With PBEsol, we obtain for a Cu substitutional on Zn (Cu_Zn) (site 1 of 2) in H1 O5 P1 Zn2 (P-1) (substituted fraction x = 1/8) a lattice parameter along the a axis of 5.551 Å, a lattice parameter b of 5.625 Å, a lattice parameter c of 6.510 Å, a doped-site bond distance d_avg, averaged over the 5 nearest neighbours of 2.027 Å and a volumetric strain based on volume per atom of -0.234 %.
With PBE+D3(BJ), we obtain for Nb1 Se4 V1 (P-6m2) a lattice parameter along the a axis of 3.372 Å and a lattice parameter c of 12.00 Å.